Simulation summary

When BeMgCd2TeSe3 (Cm, No. 8) is calculated with PBEsol, the average electron effective mass is 0.14 m_0.

When In3GaS2Se4 (Cm, No. 8) is calculated with r2SCAN, the average high-frequency dielectric constant is 4.917 and the n_∞ (orientational average) is 2.217.

We ran HSE12s on Mo6N (P-31m, No. 162) and found that its density of electronic states g(E) within roughly 0.2 eV on either side of the Fermi level is 0.656 states/eV per atom.

When MgCd3SeTe3 (R3m) is calculated with HSEsol, the calculated band gap is 1.52 eV.

When SrCaSb (I4/mmm) is calculated with LDA+SOC, the modulus of rigidity (Hill average) is 27.02 GPa, the Hill-averaged Young's modulus is 65.53 GPa, the elastic constant C11 is 67.70 GPa, the elastic constant C12 is 22.49 GPa, the elastic constant C13 is 17.84 GPa and the elastic constant C33 is 92.59 GPa.

When CaMg2Cd2 (I4/mmm, No. 139) is calculated with r2SCAN, the average volume per atom is 25.6 A^3/atom.

We ran PBEsol on AgAl7 (Cmmm, No. 65) and found that its bulk modulus is 87 GPa.

When LiHfPtAl (F-43m, No. 216) is calculated with WC, the average volume per atom is 15.5 A^3/atom.